{"compound": "Cu12 Fe1 In3", "space_group": "P4/mmm", "method": "r2SCAN", "average volume per atom [Å^3/atom]": 13}